HSE06 ΔSCF gives an O atom (bonded to 1 O at 1.45 Å and 2 Zn at 2.15 to 2.17 Å; bonded to the added O; 5.4 Å into the amorphous InGaZnO4 from the interface) at interstitial O (charge 0; 5.3 Å into the amorphous InGaZnO4 from the interface) in a stack of amorphous Al2O3 film on amorphous InGaZnO4 (remark: atoms' shifts narrowly missed their lab check; one small model of the interface; includes a wider rearrangement of the stack) an oxygen 1s binding energy minus its average over the interior of the amorphous InGaZnO4 lacking the defect of 1.39 eV.